Crystal  Symmetry  Case  Method  Remark  Result
amorphous indium silicon oxide (In:Si = 5:1 in atomic ratio) with interstitial hydrogen  -  N = 155 atoms, sample 6, EF − E_CBM = 0, with respect to ½H2  HISS  a learned potential made the glass; the activation energy is too high, to judge by measurements on In-Ga-Zn oxides  combined formation (lowest) and long-range migration energy, E_f + Eb, in the +1 charge state 0.52 eV
a-InGaO (In:Ga = 1:1)  -  O atom (bonded to 3 In and 1 Ga; 3.09 Å from the defect) at interstitial H (charge -1; as a hydroxyl; nearest metals Ga at 2.5 Å, In at 2.5 Å, In at 2.7 Å, In at 2.7 Å and In at 2.8 Å)  HSE06 on r2SCAN geometries  such values missed their lab check; a learned potential made the glass; it may ionize in a larger cell; metals trap two of the electrons, and in HSE06 such forms are almost never as stable as charge +1; includes a lasting rearrangement of the glass  oxygen-17 quadrupolar coupling C_Q 3.75 MHz
gaseous AgF2  -  name: silver difluoride  G0W0@ωB97X-D3(BJ)//ωB97X-D3(BJ)  not checked against measurements  ionisation energy of occupied level 1, counted from the highest, degenerate levels grouped 12.8 eV; ionisation energy of occupied level 2, counted from the highest, degenerate levels grouped 12.9 eV; ionisation energy of occupied level 3, counted from the highest, degenerate levels grouped 13.2 eV; ionisation energy of occupied level 4, counted from the highest, degenerate levels grouped 13.8 eV; ionisation energy of occupied level 5, counted from the highest, degenerate levels grouped 14.3 eV; ionisation energy of occupied level 6, counted from the highest, degenerate levels grouped 15.5 eV
Si3N4-on-silicon system with (001) substrate orientation  -  Si atom (bonded to 4 Si at 2.30 to 2.48 Å; 3.5 Å from the defect's centre; 2.6 Å into the Si from the interface) at an N dangling bond (backed by two Si) with added H (charge +2; 0.1 Å into the amorphous Si3N4 from the interface) in a stack  HSE06 ΔSCF  atoms' shifts narrowly missed their lab check; one small model of the interface; includes a wider rearrangement of the stack; the frozen core made Si's shifts 12% too large in test molecules  change in the same atom's Si 2p binding energy on introducing the defect 0.86 eV
RhSi  Pnma  S at an interstitial site, in equilibrium with S2 at 1 bar, compound phases excluded  r2SCAN  not checked against measurements  log10 of the sulfur solubility (atoms per host atom) at 100 °C -47.0; log10 of the sulfur solubility (atoms per host atom) at 400 °C -28.6; log10 of the sulfur solubility (atoms per host atom) at 800 °C -20.0
amorphous mixed oxide of indium, gallium and zinc in the atomic proportions 1:4:1  -  In atom (neighbours O at 2.07, 2.09, 2.12, 2.27 and 2.28 Å; nearest metal Ga at 2.97 Å; 3.85 Å from the defect) at an O vacancy holding one H (charge 0; as H on metal; the missing O was bonded to 1 In and 2 Ga; nearest metals Ga at 1.7 Å, In at 2.2 Å, Ga at 2.9 Å, Ga at 3.2 Å and Ga at 3.6 Å)  r2SCAN  not checked against measurements; a learned potential made the glass; it may ionize in a larger cell; this method's Ga and In couplings were 30 to 70% too small in two measured radicals; the isotropic part lacks core polarization; this form is never the stable one in HSE06  a_iso(¹¹⁵In) 120 MHz; weakest principal hyperfine coupling to the indium-115 nucleus 120 MHz; ¹¹⁵In HFCC (intermediate-magnitude principal component) 120 MHz; largest-magnitude principal value of the ¹¹⁵In hyperfine tensor 120 MHz
(101) surface of α-cristobalite SiO2 with 4.9 Q³ silanols per nm²  -  reaction O-AlMe(OiPr)* + NH3 → O-AlMe(NH2)* + iPrOH (co-reactant's ligand exchange; following O-H* + AlMe2(OiPr) → O-AlMe(OiPr)* + CH4; the grafted Al is bonded to one O and one OH of the surface), 1.63 nm² supercell  HSE06-D3(BJ)//r2SCAN+rVV10 with a ωB97M-V cluster correction  not checked against measurements; includes a rearrangement of the surface  E_ads before reaction (negative = bound) -0.79 eV
amorphous mixed oxide of indium, gallium and zinc in the atomic proportions 2:1:3  -  O atom (bonded to 3 In and 1 Zn; 3.18 Å from the defect) at an O vacancy holding one H (charge -1; as H on metal; the missing O was bonded to 2 In and 1 Ga; nearest metals Ga at 2.0 Å, In at 2.4 Å, In at 2.4 Å, Zn at 3.1 Å and Ga at 3.1 Å)  HSE06 on r2SCAN geometries  such values missed their lab check; a learned potential made the glass; it may ionize in a larger cell; metals trap two of the electrons, and in HSE06 such forms are almost never as stable as charge +1; includes a lasting rearrangement of the glass  oxygen-17 quadrupolar coupling C_Q -2.00 MHz
argutite (GeO2)  -  Cu-on-Ge substitution, net spin moment: 2 μB for charge -1, 1 μB for charge -2  DD-r2SCAN  such barriers missed their lab check, and real ones can be far lower  nonradiative electron capture barrier in the Marcus approximation, charge state -1 before capture 0.27 eV; classical h⁺ capture barrier (CCD curve crossing, q_initial = -2) 1.39 eV; activation barrier for capture of a hole at charge -2, Marcus model 1.20 eV
diamond (C)  -  B-N pair (B_C–N_C), charge -1, spin 1/2, about Cs symmetry, nucleus: C with 4 C at 1.48 to 1.55 Å, 1.48 Å from the atom with the most spin, mean of 2 alike  r2SCAN on HSE06 geometries  -  atomic spin population (Voronoi partitioning) -0.005 electrons
zinc-blende GaAs  F-43m  Pt on Ga's site, charge -2, spin 1/2, about Cs symmetry, nucleus: Ga with 4 As at 2.44 to 2.48 Å, 4.02 Å from the atom with the most spin, mean of 2 alike  PBEsol on HSE06 geometries  -  atomic spin population (Voronoi partitioning) 0.020 electrons
4H-SiC  P63mc  Ga on Si's site next to Si on C's site, 4H polytype, charge 0, spin 1/2, on the hexagonal site of Si and the quasi-cubic site of C, about Cs symmetry, nucleus: C with 4 Si at 1.87 to 1.90 Å, 3.11 Å from the atom with the most spin, mean of 2 alike  PBEsol on HSE06 geometries  a mean over unlike nuclei or directions  isotropic ¹³C hyperfine coupling constant 7.08 MHz; ¹³C anisotropic hyperfine parameter b (A∥ = a + 2b) 5.34 MHz; atomic spin population (Voronoi partitioning) 0.050 electrons